ZnSiN2 (zinc silicon nitride) (No. 156), +2.25% shear strain between [11-20] and [1-100] by revPBE → computed E_gap 0.6 eV
W2MoO9 (No. 65), +3.6% biaxial strain in the (001) plane, other dimensions held by SevenNet-l3i5 (machine-learned potential) → elastic strain energy 48.88 meV atom⁻¹, average in-plane normal stress (+ tensile, − compressive) 13.01 GPa